Computed values

Crystal & Space group & Case & Method & Theoretical minimum vertical band gap [eV] & expt. \\
\hline
WMoS$_{3}$Se & P3m1 & under biaxial strain of -0.8% in the (0001) plane & HSE06@PBE & 1.513 & - \\
Al$_{2}$Ga$_{2}$P$_{2}$AsSb & Cm & under biaxial strain of -1.5% in the (100) plane & HSE06@PBE & 1.337 & - \\
romarchite (tin monoxide) & - & under biaxial strain of +1.2% in the (001) plane & AM05+SOC & 1.844 & unstrained SnO (P4/nmm): smallest direct gap 2.27 eV \\
W2SeTe3 & P3m1 & at 4.5 GPa & GGA-PBE & 0.962 & - \\